Q: What does HSE06 hybrid DFT give for an added Sb atom (bonded to 3 Si at 2.55 to 2.65 Å and 1 Hf at 3.34 Å; 0.3 Å into the Si from the interface) at a Si dangling bond (backed by three Si) with Sb in place of the Si (charge 0; 0.3 Å into the Si from the interface) in a stack of HfO2/Si(001) (remark: one small model of the interface)?
A: The ground-state Sb partial charge from intrinsic atomic orbitals is -0.06 e.